Simulation summary

## monoclinic HfO₂, vacancy-In pair (V_{O}–In_{Hf}), on the O site with 3 Hf neighbours at a mean 2.08 Å, net spin 1 μB at charge 0 and 0 μB at charge -1
r2SCAN meta-GGA results
remark: one charge is never the lowest (negative U); such values missed their lab check
energy released on relaxing charge state 0 from the equilibrium geometry of charge state -1 to its own: 1.37 eV
energy released on relaxing charge state -1 from the equilibrium geometry of charge state 0 to its own: 1.41 eV